DFT results

Q: What does HSE06 give for the point defect Rh_{Sn} in cubic barium stannate (space group Pm-3m) (site fraction 1/8)?
A: The calculated gap between filled and empty levels is 1.705 eV, the net spin moment of the cell is 1 μB and the largest spin moment on one atom is 0.700 μB.

Task: estimate the PBEsol result for the point defect Bi_{S} (next to 1 Ge) in melilite-type Sr2ZnGe2OS6 (site fraction 1/12).
Answer: calculated gap between filled and empty levels 0.000 eV